Computed values

formula  space group  theory  result
Ti2NiPdGe2  Pm  HSE06  computed smallest direct gap 0.72 eV; computed band gap with SOC 0.56 eV
La3BiAs  Pnma  r2SCAN+rVV10  total spin magnetization with SOC 0.94 μB per formula unit
La2Pt4InAl3  P-4m2  r2SCAN  imaginary part of the interband dielectric function at 0.5 eV 70; imaginary part of the interband dielectric function at 0.75 eV 51; imaginary part of the interband dielectric function at 1 eV 42; imaginary part of the interband dielectric function at 1.25 eV 19; imaginary part of the interband dielectric function at 1.5 eV 17; imaginary part of the interband dielectric function at 2 eV 12
Sr2ZnAsN  P21/m  r2SCAN  compression modulus 56 GPa